Calculated properties

According to r2SCAN+rVV10, SiH3(NMe2) adsorbed on bare β-Si3N4(10-10) (adsorbed as the whole molecule, 0.76 per square nanometre) (remark: not checked against measurements; at best metastable, as a reacted form is lower in r2SCAN+rVV10) has an adsorption energy (negative if bound) of -2.69 eV. According to PBEsol, a single Co adatom on two layers of pseudomorphic W on Mo(110) (remark: the same calculation in r2SCAN+rVV10 missed its lab check on metal adatoms; functionals disagree on its spin; the added element's arrangement is assumed) has an adsorption energy from the free atom (negative if bound) of -5.418 eV. According to PBEsol + Landauer transport, Ta at the Σ3 (112) coherent twin (symmetric tilt about [11̄0]) in bcc W (substitutional at W site, 2.71 solute atoms/nm²) (remark: the same calculation in r2SCAN missed its lab check on pure metals' clean boundaries; the solute hardly binds there; the solute's site lies off the boundary plane; may not be converged) has a specific resistance added to the clean boundary's of 0.061 fΩ m², a specific resistance of 1.02 fΩ m², a mean electron reflection probability of 48.6 % and a Landauer conductance per area of 0.4739 ×10¹⁵ S/m². At the HSE06 level, Cr at the Ge position in rutile germanium dioxide (charge +1, spin 1/2, about D2h symmetry) shows a net spin on all the Cr atoms of 1.29 electrons, a net spin on all the Ge atoms of 0.04 electrons and a net spin on all the O atoms of -0.33 electrons. At the r2SCAN with HSE06 band edges level, Ca at the Ga position in ordered Ga₀.₁₂₅Al₀.₈₇₅N (No. 8) (ordered structure, atoms exchanged with the bulk elements) (remark: not converged with the cell's size; not checked against measurements) shows a formation energy with Fermi level in mid gap of 1.38 eV and a most stable charge with Fermi level in mid gap of -1 e. At the DD-PBE0 level, amorphous indium gallium zinc oxide (In:Ga:Zn = 1:4:1 in atomic ratio) with interstitial fluorine (remark: a learned potential made the glass; not checked against measurements; a lower hop is often missed; one hop doesn't show how mobile it is) shows a standard deviation over sites of the lowest single-hop barrier (charge -1, F moves to another place) of 0.46 eV. At the rev-vdW-DF2 level, the reaction Ti(C6H6)2* → Ti(cyclo[CCHCHCHCHCH])(C6H6)* + H* on Si-terminated C54-TiSi2(111) precovered with 5.5 I per nm² (1.82 nm² cell) (remark: this method missed its lab check on clean surfaces' barriers; the barrier may be too low, as DFT didn't follow the whole path; any barrier to entering the layer is left out) shows an energy of the transition state relative to the gas-phase reactant of -0.30 eV. According to HSE06 on r2SCAN geometries, the recoil ejection of Br from the surface of bare p(2×2) buckled-dimer (100) surface of germanium modified by adding 3.1 bromine atoms per square nanometer (outermost Br atom with 1 Br-Ge bond to the surface, recoil along the outward surface normal, 1.28 nm² cell, 0 K) (remark: the same calculation in r2SCAN missed its lab check on differences between elements' cohesive energies) has a frozen-atom removal energy (to take neutral Br far away with every atom frozen) of 3.16 eV. According to RPBE on r2SCAN geometries, amorphous Ru₃₇Ta₃₇N₂₆ with one Ta atom replaced by Cu (mean value over the sites sampled) (remark: not checked against measurements; a learned potential made the glass; only 1 site gave a value; sites were chosen for an easy hop of the host's atom) has a binding energy to a neighbouring Ta vacancy (positive if they attract) of -0.43 eV and an activation energy of the vacancy hop relative to Ta's own (barrier difference less binding) of -0.59 eV. At the r2SCAN on HSE06 geometries level, the complex formed by Zr at the Hf position and Ti at the Hf position in ferroelectric orthorhombic hafnium oxide (charge +1, spin 1/2, about C1 symmetry, nucleus: Ti with 7 O at 1.88 to 2.27 Å, part of the defect, 2.15 Å from the atom with the most spin) (remark: a lower, rearranged state exists; the electron may be partly the host's own) shows a net spin on the atom (in its Voronoi cell) of -0.032 electrons. According to HISS, interstitial hydrogen near the interface of a HfO₂ layer on In-terminated InAs(001) (1.8 Å into the InAs from interface 1, the upper cation-terminated (001) face of InAs against HfO2, bonded to 1 O at charge +1, bonded to 1 In at charge -1) (remark: one site in one model; one charge is only metastable; its depth differs with its charge; the same calculation in HSE06 missed its lab check) has a transition level above valence band of InAs (+1/0) of 2.61 eV and a transition level above valence band of InAs (+1/-1) of 1.52 eV. At the ωB97X-D3(BJ) level, gaseous PtH(SiCl3)Cl2(CO)2 shows a dipole moment of 4.36 D. At the LAK on r2SCAN geometries level, an O atom (bonded to 1 In and 3 Zn; 2.91 Å from the defect) at an O vacancy with one H 3.4 Å away (charge -1; as H on metal; the missing O was bonded to 3 In and 1 Zn; the metals nearest to the vacant site are In at 1.7 Å, Zn at 2.0 Å, Zn at 2.2 Å, Zn at 2.7 Å and Zn at 3.0 Å) in amorphous In-Zn oxide (In:Zn = 1:3) (remark: such values missed their lab check; a learned potential made the glass; it may ionize in a larger cell; metals trap two of the electrons, and in HSE06 such forms are almost never as stable as charge +1; the sign means little, as η is near 1) shows a quadrupole coupling C_Q of ¹⁷O of 2.30 MHz. According to rev-vdW-DF2 with HSE06 band edges, vanadium (V, which isn't a vacancy) on Al's site in Ga3AlP4 (P-43m) (an ordered alloy, with the pure elements as reservoirs) (remark: not checked against measurements) has a formation energy with Fermi level in mid gap of 1.65 eV and a most stable charge with Fermi level in mid gap of 0.00 e. At the RPBE//r2SCAN+rVV10 level, a neutral Ge atom on Ga's site in clean GaAs(110) (1.35 nm² cell) (remark: r2SCAN+rVV10 missed its lab check) shows a segregation energy from the sixth atomic layer to the top atomic layer (negative if favourable) of -0.66 eV, a segregation energy from the sixth atomic layer to the second atomic layer (negative if favourable) of -0.11 eV, a segregation energy from the sixth atomic layer to the third atomic layer (negative if favourable) of -0.19 eV and a segregation energy from the sixth atomic layer to the fourth atomic layer (negative if favourable) of 0.04 eV. At the r2SCAN level, an O atom (bonded to 2 Ga and 2 Zn; 3.28 Å from the defect) at an O vacancy holding one H (charge +1; as H on metal; the missing O was bonded to 2 Ga and 1 Zn; nearest metals Ga at 1.8 Å, Ga at 1.9 Å, Zn at 2.6 Å, Zn at 2.9 Å and Ga at 3.3 Å) in amorphous Ga-Zn oxide (Ga:Zn = 1:1) (remark: not checked against measurements; a learned potential made the glass; without the cell's charged background, about 0.2 eV higher per unit of positive charge; with the core hole its sign may differ) shows an initial-state O 1s binding-energy shift (relative to its element's mean in the defect-free film) of 0.41 eV and an initial-state O 1s binding-energy shift (relative to the same atom without the defect) of -0.07 eV. According to r2SCAN ΔSCF, the complex formed by a H interstitial and P at the Si position in hafnon (hafnium silicate) (charge -2, atom: O with 1 P at 1.60 Å and 2 Hf at 2.16 to 2.34 Å, 1.6 Å from the defect) (remark: such values missed their lab check) has a core-level O 1s binding-energy shift (relative to the perfect crystal) of -0.29 eV, an initial-state part of the O 1s shift (relative to the perfect crystal) of -0.08 eV and a final-state (screening) part of the O 1s shift (relative to the perfect crystal) of -0.21 eV. According to RPBE//rev-vdW-DF2, the reaction Ni(CO)₄* → Ni(CO)₃* + CO* on Si-terminated NiSi₂(111) precovered with 5.2 CO per nm² (1.15 nm² surface supercell) (remark: the surface itself rearranges; the reactant is unbound in this method, so this means little) has an activation barrier from the adsorbed reactant of 1.38 eV. According to ωB97M-V/SMD//B3LYP-D4, the reaction SiF₃-OHf(OH)₃ + H2O assisted by H₃PO₄ (aqueous Si–O cleavage, Hf silicate cluster model) (explicit solvation by 3 further H2O, 1 mol dm⁻³ etchant, by an associative mechanism) (remark: this method missed its lab check; includes the metal's uptake of water; the metal may hold too few waters; forms with a further bridge, which can be much lower, were left out) has an electronic energy of the third intermediate relative to the separated reactants (adduct) of -141.3 kJ/mol, an electronic energy of the fourth transition state relative to the separated reactants (H transfer) of -114.9 kJ/mol, an electronic energy of the fourth intermediate relative to the separated reactants (adduct) of -117.5 kJ/mol, an electronic energy of the fifth transition state relative to the separated reactants (Si-O breaks) of -103.2 kJ/mol and an electronic energy of the product complex relative to the separated reactants of -148.7 kJ/mol. At the ωB97M-V//r2SCAN+rVV10 level, the reaction O-H* + O-GeH3* → (O)2GeH2* + H2 (later ligand exchange; following O-H* + Ge2H6 → O-GeH3* + GeH4; the grafted Ge is bonded to one O of the surface; GeH3 = germyl) on amorphous SiO₂ with 4.1 OH groups per square nanometer (surface cell area 1.45 nm²) (remark: not checked against measurements; one patch of a glass that a learned potential made) shows a reaction energy (to the separated products, at the best site found) of 0.12 eV. At the rev-vdW-DF2 level, a bilayer of GaSe-type Ga2SSe (Se-Ga-Ga-S from the bottom) on SnS2 midway between AbC AccA and AbC BaaB stacking (stacking sequence read from the bottom up, capital letters denote anions, lattice-matched by strain) (remark: not checked against measurements) shows an electrostatic potential step (vacuum above minus below) of -164.6 mV. At the r2SCAN level, an O atom (neighbours Zn at 1.88 Å (which has 4 O), Zn at 2.01 Å (5 O), In at 2.12 Å (6 O); 2.95 Å from the defect) at an O vacancy (charge +2; the missing O was bonded to 2 In and 1 Zn; nearest metals In at 2.1 Å, Zn at 2.4 Å, In at 3.0 Å, Zn at 3.0 Å and In at 3.2 Å) in amorphous In-Zn-O with In:Zn = 2:1 (remark: such values missed their lab check; a learned potential made the glass; includes a lasting rearrangement of the glass) shows a quadrupole coupling C_Q of ¹⁷O of 4.43 MHz and a field-gradient asymmetry η of 0.57. According to HSE06 + transition-state theory with r2SCAN prefactors, H at an interstitial site in amorphous Ga-Sn oxide (Ga:Sn = 1:1 at. ratio) (mean across sites) (remark: a learned potential made the glass; not checked against measurements; in r2SCAN it would probably ionise first at some sites) has a log10 of the lowest-barrier hop's rate per second (charge -1, H moves among the metals, at 100 °C) of -2.8, a log10 of the lowest-barrier hop's rate per second (charge -1, H moves among the metals, at 250 °C) of 1.7 and a log10 of the lowest-barrier hop's rate per second (charge -1, H moves among the metals, at 400 °C) of 4.1. At the LAK on r2SCAN geometries level, an O atom (bonded to 3 In and 1 Zn; 3.81 Å from the defect) at an O vacancy holding one H (charge +1; as H on metal; the missing O was bonded to 3 In and 1 Ga; nearest metals In at 2.3 Å, In at 2.4 Å, Ga at 2.4 Å, In at 2.5 Å and Ga at 2.8 Å) in amorphous indium gallium zinc oxide with an atomic ratio of In:Ga:Zn = 2:3:1 (remark: such values missed their lab check; a learned potential made the glass) shows a quadrupole coupling C_Q of ¹⁷O of 2.33 MHz.